DFT results

formula & space group & system & method & remark & result \\
\hline
PtAuAl4 & P4/mmm & Pb substituting for Al, 1 in 16 & SCAN+rVV10 & doubtful: it includes the strain energy of another functional's geometry & substitution energy 2.1 eV \\
MgPt3O8 & R-3m & neutral Cu interstitial, 48-atom cell & optPBE-vdW & - & calculated widest gap near the Fermi level 1.053 eV; calculated gap between filled and empty levels 0.000 eV \\
MgSc5Se6 & C2/m, monoclinic & neutral Se self-interstitial, 36-atom supercell & DFT (r2SCAN) & - & density of states within about 0.4 eV of the Fermi level 0.475 states/eV per atom \\
Sr3HfV2O9 & P-3m1, trigonal & substitutional Cr on the vanadium site, substituted fraction x = 1/4 & BEEF-vdW & doubtful: it includes the strain energy of another functional's geometry & substitution energy 1.3 eV \\